First-principles data

compound, space group, case, theory, result
GaPO2S2, P1, -, HSE06, calculated width of the largest electronic gap close to EF 4.315 eV; calculated electronic gap between occupied and empty levels 4.315 eV
paolovite (Pd2Sn), -, "substitutional In on the Sn site, sublattice concentration 1/8", LDA, N(E) within ~0.4 eV of EF 0.344 states/eV per atom
CuIr2Sc3, "P4/mmm, No. 123", "(110) surface plane, 8.9 Å thick film", r2SCAN, surface energy per unit area 1.68 J/m^2
GdPt2Ge2, P4/nmm, -, PBEsol, B0 144 GPa
SSeW, "P-6m2, No. 187", "substitutional Bi on the Se site, 25% Bi substitution", HSE06+D3(BJ), calculated electronic gap between occupied and empty levels 0.000 eV
SbAsO3, P21/c, "sheet, 2 layers", r²SCAN+D3(BJ), VBM depth below vacuum 6.08 eV
half-Heusler TiPtGe, F-43m, -, PBEsol+DMFT, largest local d moment surviving at long times in the paramagnet 0.041 μB; largest instantaneous d-electron local moment 1.558 μB
AlCuGa, "P4/nmm, No. 129", "(100) surface plane, 22.4 Å thick film", SevenNet-0 (machine-learned potential), surface energy per unit area 0.81 J/m^2